Simulation summary

Calculations on Ga4NiRh2La (R-3m, No. 166) with PBEsol yield a density of states within about 0.2 eV of the Fermi level of 0.474 states/eV per atom, a shear modulus (Hill average) of 47.03 GPa, a Young's modulus (Hill average) of 124.8 GPa, an elastic constant C11 of 220.0 GPa, an elastic constant C12 of 108.9 GPa and an elastic constant C13 of 74.57 GPa.

With r²SCAN+rVV10, we obtain for an antimony-on-tellurium substitution (SbTe) (next to 4 Hg) in Zn2Hg4Se3Te3 (Pm, No. 6) (substituted fraction x = 1/6) (remark: doubtful: the moment doesn't fit the electron count, so bands are partly filled on this k-mesh) a net spin moment of the cell of 0.630 μB and a largest spin moment on one atom of 0.138 μB.

With HSE06, we obtain for the CuCo3(110) surface (P4/mmm, No. 123) (film thickness 3.5 Å) a calculated band gap of 0.00 eV.

With r2SCAN, we obtain for Cu substituting for Ni in RuCo2NiAl4 (C2) (1 in 4) (remark: doubtful: the cells may be in different spin or electronic states, so their differences needn't come from the stated change) a spin polarisation near the Fermi level of 18.17 %, a net spin moment of the cell of 3.274 μB and a largest spin moment on one atom of 0.821 μB.

With TM, we obtain for InRuMg2 (Cmcm, No. 63) a density of states within about 0.4 eV of the Fermi level of 0.567 states/eV per atom.

With BEEF-vdW, we obtain for a nickel-on-hafnium substitution (NiHf) in cubic Hf3N4 (I-43d, No. 220) (substituted fraction x = 1/12) a substitution energy of 6.96 eV.

With PBEsol, we obtain for PdCo2NiGe2 (P3m1) a volume of 12.0 Å³ per atom.

With mBEEF, we obtain for TiHfW2Si2Ge6 (C2, No. 5) a calculated band gap of 0.00 eV.

With optB86b-vdW, we obtain for Mo3Re2S10 (Cm) (remark: doubtful: the average over energy may be far from the value at the Fermi level itself, and can even change the other way) a density of states within about 0.4 eV of the Fermi level of 0.387 states/eV per atom.

With PBEsol, we obtain for CdAg2SiSe2Te2 (C2, No. 5) an energy of formation of -0.21 eV per atom.

Calculations on an aluminum-on-nickel substitution (AlNi) in CuAl2-type NiTa2 (substituted fraction x = 1/8) with SG4 yield a density of states within about 0.4 eV of the Fermi level of 0.929 states/eV per atom.

Calculations on a neutral hafnium vacancy (VHf) (site 1 of 2) in NbZrHf2N4 (Pmm2, No. 25) (supercell of 32 atoms) with r²SCAN+SOC yield a density of states within about 0.4 eV of the Fermi level of 0.284 states/eV per atom.

With PET-OMat-S (machine-learned potential), we obtain for Co substituting for Ni (site 2 of 3) in PdNi6 (I4/mmm) (1 in 30) a substitution energy of -0.07 eV.

With PBEsol, we obtain for Al3Sc2YN6 (P2/m, No. 10) a hole mass (harmonic mean over directions) of 0.298 m_e.

Calculations on a lead-on-bismuth substitution (PbBi) (site 1 of 2) in RuBi2CaO6 (R3, No. 146) (substituted fraction x = 1/6) with r2SCAN (remark: doubtful: the reference from which the result counts may be unsound) yield a substitution energy of -0.48 eV.

Calculations on the WTa2(001) surface (I4/mmm, No. 139) (film thickness 14.6 Å) with WC (remark: doubtful: it includes the strain energy of another functional's geometry) yield a surface energy of 2.94 J/m².